the gas-phase dissociative electron attachment e⁻ + CrO2(OH)(OtBu) → CrO(OH)(OtBu) + O⁻ by PBE0-D3(BJ)//ωB97X-D3(BJ) (remark: not checked against measurements; the double hybrid and the other functionals disagree) → thermochemical threshold energy at 0 K 2.73 eV
bixbyite In2O3, (N_O–Ti_In) defect complex, charge +2, on the In site with 6 O at 2.13 to 2.23 Å, atom: Ti with 1 N at 1.93 Å and 5 O at 1.98 to 2.06 Å, part of the defect by r2SCAN ΔSCF (remark: such values missed their lab check, which had only other elements) → core-level Ti 2p binding-energy shift (relative to Ti on In's site at charge +1) -0.34 eV, initial-state part of the Ti 2p shift (relative to Ti on In's site at charge +1) -0.34 eV, final-state (screening) part of the Ti 2p shift (relative to Ti on In's site at charge +1) 0.00 eV
Ru(0001) (clean), band of the Si-C stretch of CH3 bonded to Si (mixed with the rock of CH3 bonded to Si; the higher in wavenumber of 2 such; one mode per cell) at the reacting site after the step SiMe3* → SiMe2* + Me* (earlier: SiMe3(NMe2) dissociates at its bond to NMe2), 1.0 nm² cell by rev-vdW-DF2 (remark: the product may have lower forms) → mean length of the stretching bonds 1.908 Å
2H-AlN, (Li_Al–Sc_Al) defect complex, charge -2 by r2SCAN (remark: such values missed their lab check, which had only other elements) → initial-state Al 2p binding-energy shift from the perfect crystal (mean over 3 atoms 2.7 Å from the defect's centre) -1.20 eV, initial-state Al 2p binding-energy shift from the perfect crystal (one atom 3.7 Å from the defect's centre) -0.87 eV, initial-state Al 2p binding-energy shift from the perfect crystal (mean over 2 atoms 4.0 Å from the defect's centre) -1.17 eV, initial-state Al 2p binding-energy shift from the perfect crystal (mean over 2 atoms 4.3 Å from the defect's centre) -1.11 eV
baddeleyite (ZrO2), Tc_Zr, net spin 2 μB at charge +1 and 3 μB at charge 0 by HSE06 (remark: the host also self-traps holes; such barriers missed their lab check, and real ones can be far lower) → Marcus capture barrier (hole capture at charge 0) 0.04 eV
ordered Hf0.5Zr0.5O2 in Pc, (Y_Hf–H_i) defect complex, polar orthorhombic phase, Hf and Zr in alternate (001) planes, charge +1, spin 1/2, about C1 symmetry, nucleus: H with 1 O at 0.97 Å, 1 Hf at 2.42 Å, 1 Zr at 2.42 Å and 1 Y at 2.74 Å, part of the defect, 2.97 Å from the atom with the most spin by HSE06 → principal ¹H hyperfine value (smallest in size) -1.40 MHz, principal ¹H hyperfine value (middle in size) -3.53 MHz, principal ¹H hyperfine value (largest in size) 4.85 MHz
antipolar orthorhombic (Pbca) Hf0.5Zr0.5O2 with Al on 9.38% of the cation sites and V on 9.38% of the cation sites, stress-free, one quasi-random Hf13Zr13Al3V3O64 cell by r2SCAN+rVV10 → effective coordination number of V 4.3, mean bond length of V 1.817 Å, effective coordination number of O 3.1, mean bond length of O 2.064 Å
C on Hf's site near the interface of amorphous HfO2 on amorphous SiO2, 0.1 Å into the amorphous SiO2 from interface 2, at a site bonded to 7 O by HISS (remark: one site in one model; includes a wider rearrangement of the stack; not converged with the cell's size; the same calculation in HSE06 missed its lab check) → effective correlation energy U (charge 0) 4.20 eV, effective correlation energy U (charge -1) -1.95 eV, effective correlation energy U (charge -2) 2.61 eV, effective correlation energy U (charge -3) -1.07 eV
wurtzite GaN, (Si_Ga–N_i) defect complex, charge +1, Cs symmetry by PBEsol at r2SCAN's lattice → bond length N-N (at the defect) 1.346 Å, bond length Si-N (the shortest at the defect) 1.711 Å
Ge(111), with one H on each top Ge atom, etch step (*Ge)GeH3 + HF(g) + H2O(g) → *GeH + GeH3F(g) + H2O(g) (HF breaking the last Ge-Ge back bond, with H2O as the proton's relay), 1.25 nm² cell by transition-state theory on HSE06-D3(BJ)//r2SCAN+rVV10 (remark: r2SCAN+rVV10 missed its lab check on barriers) → log10 of the rate constant of crossing the barrier in s⁻¹ (from the adsorbed state, 25 °C) -17.7, log10 of the rate constant of crossing the barrier in s⁻¹ (from the adsorbed state, 250 °C) -5.9, log10 of the rate constant of crossing the barrier in s⁻¹ (from the adsorbed state, 600 °C) 0.3
wurtzite ZnO, Mn_Zn, neutral, 5 unpaired electrons by HSE06 → distance from Mn to O (the 3 nearest O) 2.04 Å, stretching force constant between Mn and O (the 3 nearest O) 6.2 eV/Å², distance from Mn to O (the 4th nearest O) 2.05 Å, stretching force constant between Mn and O (the 4th nearest O) 5.6 eV/Å²
low-density a-InGaZnO4 (ρ = 5.53 g/cm³), O atom (neighbours Zn at 1.89 Å (which has 4 O), In at 2.06 Å (6 O), In at 2.11 Å (6 O)), defect-free, quenched sample 8, 1 eV broadening, energy scale calibrated to ZnO's measured peak by LAK with a full core hole on r2SCAN geometries (remark: such values missed their lab check; a learned potential made the glass) → onset of the O K-edge absorption (where the cross-section reaches 0.25 Mb) 531.63 eV, centroid of the O K-edge absorption (over 528 to 548 eV) 538.26 eV, peak energy of the O K-edge absorption (1st of 2 peaks) 534.0 eV, peak energy of the O K-edge absorption (2nd of 2 peaks) 538.0 eV
Ta2C in P-3m1, migration of the Sb interstitial by r2SCAN → Bader charge of Sb (at the transition state) -0.81 e, magnetic moment of Sb (at the transition state) 0 μB, relaxation volume (at the transition state) 31.2 Å³, shortest Sb-Ta distance (at the transition state) 2.50 Å, shortest Sb-C distance (at the transition state) 3.11 Å
reaction Zr(N(CH3)2)4* + H* → Zr(N(CH3)2)3* + HN(CH3)2* on Al-terminated D023-ZrAl3(110) by r2SCAN+rVV10//rev-vdW-DF2 (remark: the same calculation in rev-vdW-DF2 missed its lab check) → activation barrier from the separately adsorbed reactants 1.30 eV
initially bare Si(100), with buckled dimers (p(2×2)), after adding 13.5 F per nm², one impact of a neutral 35 eV Ar atom, incident along the normal, on a line that passes 0.72 Å from F 1.0 Å above the top and 1.81 Å from Si 0.2 Å below the top, slab at 0 K, at the moment of the greatest force on the projectile by r2SCAN molecular dynamics (remark: one trajectory, not a mean) → force on the projectile 33.9 eV/Å, distance from the projectile to the nearest F atom 1.49 Å, depth of the projectile (below the host's highest atom, negative above it) -1.96 Å, kinetic energy of the projectile 18.63 eV
Cl-covered Si0.5Ge0.5(100)(2×1) (two Cl per dimer, one on each atom), one impact of a neutral 50 eV Ar atom, incident at 75° from the normal, on a line that passes 1.85 Å from Cl 1.9 Å above the top and 1.08 Å from Cl 2.0 Å above the top, slab at 0 K, depths below the host's highest atom, negative above it by r2SCAN molecular dynamics (remark: one trajectory, not a mean) → depth of the projectile (at 0.8 fs) -5.38 Å, depth of the projectile (at 5 fs) -5.21 Å, depth of the projectile (at 9.2 fs) -5.04 Å, depth of the projectile (at 13.4 fs) -4.87 Å, depth of the projectile (at 17.6 fs) -4.70 Å, depth of the projectile (at 21.7 fs) -4.54 Å
non-crystalline Ga-Zn oxide of metal composition Ga:Zn = 1:1, O atom (bonded to 2 Ga and 1 Zn; 3.48 Å from the defect) at an O vacancy holding one H (charge +1; as H on metal; the missing O was bonded to 2 Ga and 1 Zn; nearest metals Ga at 1.8 Å, Ga at 2.7 Å, Zn at 3.0 Å, Zn at 3.5 Å and Ga at 3.6 Å) by HSE06 on r2SCAN geometries (remark: such values missed their lab check; a learned potential made the glass) → quadrupole coupling C_Q of ¹⁷O 5.52 MHz
LaF3(0001) slab, ligand transfer F* + HCOOH → HCOO* + HF, which hands HCOO to a top La atom (originally bonded to 9 F), 1.33 nm² cell by rev-vdW-DF2//r2SCAN+rVV10 (remark: not checked against measurements) → adsorption energy before reaction (negative if bound) -0.87 eV, reaction energy (from the separated reactants to the separated products) 0.06 eV, reaction energy (from the separated reactants to the adsorbed products, before desorption) -0.77 eV, desorption energy of the gaseous product 0.83 eV
NbP in I4_1md, free-standing (112) slab, 1.09 nm thick,, 10 atomic layers, unlike faces with the top one Nb-terminated, with 3.4 H atoms/nm² adsorbed in an ordered layer on the top face, 300 K, current along [11-1] by PBEsol + non-self-consistent spin-orbit coupling on rescaled r2SCAN geometries (remark: not checked against measurements; functionals differ widely on its moments) → ballistic conductance per width (Fermi level shifted by -0.2 eV) 1.95 G₀/nm, ballistic conductance per width (Fermi level shifted by -0.1 eV) 1.88 G₀/nm, ballistic conductance per width (Fermi level shifted by +0.1 eV) 3.01 G₀/nm, ballistic conductance per width (Fermi level shifted by +0.2 eV) 2.65 G₀/nm
perovskite SrHfO3 with 1 La and 1 Li both substituting for Sr per 8 formula units, lowest arrangement found, stress-free, space group Pm, pseudocubic axes a ≤ b ≤ c by r2SCAN+rVV10 (remark: not checked against measurements) → lattice constant a 4.058 Å, lattice constant b 4.062 Å, lattice constant c 4.063 Å, volume per formula unit 66.97 Å³, mean bond angle at the anions that join octahedra 155.0 degrees, largest deviation of a cell angle from 90° 0.6 degrees
near-interface H_i at the GaN(1-100)/SiO2 interface, 2.1 Å into the amorphous SiO2 from interface 1, bonded to 1 O at charge +1, bonded to 1 Ga at charge -1, Fermi level at the VBM of GaN, against H2 molecules by r2SCAN (remark: one site in one model; not checked against measurements) → formation energy (charge +1) -1.74 eV
AlZr in Cmcm, one extra Zr atom, having taken the site of one Al, which it pushed off by r2SCAN + defect scattering theory (remark: not checked against measurements; less reliable, as a host atom has left its site; may depend on the cell's size; another form may be the real one) → residual resistivity in the dilute limit (averaged over directions) 58.9 μΩ cm per at.%, residual resistivity in the dilute limit (along a) 25.0 μΩ cm per at.%, residual resistivity in the dilute limit (along b) 78.7 μΩ cm per at.%, residual resistivity in the dilute limit (along c) 72.9 μΩ cm per at.%
F-modified MgO(100) (O → 2 F, 0.7 per nm²), initially bare, recoil ejection of F from the surface, kick along the outward normal to the F atom, which has 2 F-Mg bonds to the surface and is outermost, 1.41 nm² cell at 0 K, one trajectory after a recoil of 7.186 eV by r2SCAN molecular dynamics → rise of the F (at 6.42 fs) 0.54 Å, rise of the F (at 13.35 fs) 1.07 Å, rise of the F (at 19.68 fs) 1.52 Å, rise of the F (at 27.95 fs) 2.06 Å, rise of the F (at 35.35 fs) 2.50 Å
α-cristobalite SiO2(101) with 2.4 OSiMe3 and 2.4 OH per nm², Cl atom (bonded to In; one of 3 alike) of intact adsorbed InCl3, coverage 0.61 per nm² by r2SCAN ΔSCF on r2SCAN+rVV10 geometries (remark: not checked against measurements; one of several forms of this termination) → core-level Cl 2p3/2 binding-energy shift (relative to Cl bonded to In in gaseous InCl3) -1.92 eV, initial-state part of the Cl 2p3/2 shift (relative to Cl bonded to In in gaseous InCl3) -1.10 eV, final-state (screening) part of the Cl 2p3/2 shift (relative to Cl bonded to In in gaseous InCl3) -0.82 eV